First-principles data

Q: What does PBE give for the (11$\bar{2}$0) face of hexagonal antiperovskite Ba$_3$NSb (slab thickness = 11.4 Å)?
A: The mean distance to the nearest neighbour is 2.849 Å, the distance between the film's outermost nuclei is 10.89 Å and the shortest distance between two atoms is 2.543 Å.

Q: What does PBEsol give for the (100) face of ordered Ta$_{0.25}$Nb$_{0.75}$N in Imm2 (slab thickness = 4.4 Å)?
A: The mean distance to the nearest neighbour is 2.025 Å, the distance between the film's outermost nuclei is 2.930 Å and the shortest distance between two atoms is 1.980 Å.

Task: estimate the PBEsol result for the (100) face of TaWMo in Fmm2 (slab thickness = 4.8 Å).
Answer: mean distance to the nearest neighbour 2.526 Å, distance between the film's outermost nuclei 2.999 Å and shortest distance between two atoms 2.475 Å

Q: What does PBEsol give for the (100) face of CeRuPO in P4/nmm (slab thickness = 6.0 Å)?
A: The mean distance to the nearest neighbour is 2.254 Å, the distance between the film's outermost nuclei is 4.034 Å and the shortest distance between two atoms is 2.219 Å.

Task: estimate the PBE result for the (110) face of MoSi2-type HfPd$_2$ (slab thickness = 7.3 Å).
Answer: mean distance to the nearest neighbour 2.731 Å, distance between the film's outermost nuclei 4.704 Å and shortest distance between two atoms 2.730 Å

Q: What does PBEsol give for the (010) surface of ZrPtSi2 in Pmn21 (11.5 Å film)?
A: The mean distance to the nearest neighbour is 2.505 Å, the distance between the film's outermost nuclei is 10.20 Å and the shortest distance between two atoms is 2.369 Å.

Task: estimate the r2SCAN result for the (110) surface of rock-salt ScS in Fm-3m (3.6 Å film).
Answer: mean distance to the nearest neighbour 2.452 Å, distance between the film's outermost nuclei 2.218 Å and shortest distance between two atoms 2.452 Å

Task: estimate the PBEsol result for the (010) face of Zn$_2$SO in Cm (slab thickness = 10.4 Å).
Answer: mean distance to the nearest neighbour 2.020 Å, distance between the film's outermost nuclei 9.621 Å and shortest distance between two atoms 1.867 Å

Q: What does PBE give for the (110) face of β-CoAl (slab thickness = 12.1 Å)?
A: The mean distance to the nearest neighbour is 2.440 Å, the distance between the film's outermost nuclei is 10.29 Å and the shortest distance between two atoms is 2.398 Å.

Task: estimate the r2SCAN result for the (11-20) surface of CsLuS2 in R-3m (7.9 Å film).
Answer: mean distance to the nearest neighbour 2.811 Å, distance between the film's outermost nuclei 7.093 Å and shortest distance between two atoms 2.527 Å

Task: estimate the PBEsol result for the (010) face of Na$_2$SO$_4$-V (slab thickness = 9.8 Å).
Answer: mean distance to the nearest neighbour 1.729 Å, distance between the film's outermost nuclei 9.197 Å and shortest distance between two atoms 1.475 Å

Q: What does PBE give for the (010) surface of Ga in Cmce (3.9 Å film)?
A: The mean distance to the nearest neighbour is 2.699 Å, the distance between the film's outermost nuclei is 1.409 Å and the shortest distance between two atoms is 2.699 Å.

Q: What does PBEsol give for the (010) surface of Pb3S2Se in Immm (12.0 Å film)?
A: The mean distance to the nearest neighbour is 2.778 Å, the distance between the film's outermost nuclei is 9.159 Å and the shortest distance between two atoms is 2.730 Å.

Task: estimate the PBE result for the (11$\bar{2}$0) face of CuPt-ordered In$_{0.5}$Ga$_{0.5}$Sb (slab thickness = 6.8 Å).
Answer: mean distance to the nearest neighbour 2.731 Å, distance between the film's outermost nuclei 5.231 Å and shortest distance between two atoms 2.670 Å

Task: estimate the PBEsol result for the (11$\bar{2}$0) face of In$_2$Au$_3$Sb$_5$ in R3m (slab thickness = 6.7 Å).
Answer: mean distance to the nearest neighbour 2.723 Å, distance between the film's outermost nuclei 5.316 Å and shortest distance between two atoms 2.617 Å

Task: estimate the PBE result for the (010) face of Ta$_2$O$_5$ in Pmmn (slab thickness = 19.7 Å).
Answer: mean distance to the nearest neighbour 1.915 Å, distance between the film's outermost nuclei 17.61 Å and shortest distance between two atoms 1.866 Å